BaZnAlSi$_2$ (space group No. 119), Co substituting for Si (CoSi), 25% Co doping
functional: LDA
DOS within ~0.4 eV of E$_F$: 0.480 states/eV per atom

MoAl$_5$ (space group No. 167), Li substituting for Mo (LiMo), substituted fraction x = 1/8
functional: HSE06
DOS within ~0.4 eV of E$_F$: 0.235 states/eV per atom

ScCuOS (space group P4/nmm), (101) surface, 16.5 Å film
functional: r2SCAN
electron affinity χ: 2.93 eV

BaCu (space group R-3m), neutral O interstitial, 28-atom cell, Ba-rich
functional: WC
remark: doubtful: it includes the strain energy of another functional's geometry
energy of formation: -4.63 eV